First-principles data

DFT-HSE06 predicts that orthorhombic RbZnAuTe2 [Cmme] has a magnetic moment per atom of 0.00 Bohr magnetons per atom.
DFT-r2SCAN predicts that Ag2ZnGeS4 [P-42m] has a magnetic moment per atom of 0.00 Bohr magnetons per atom.
DFT-r2SCAN gives trigonal PdAu3H [P3m1] a magnetic moment per atom of 0.00 Bohr magnetons per atom.
DFT-r2SCAN gives Nb4SeS3 [P-6m2] a magnetic moment per atom of 0.00 Bohr magnetons per atom.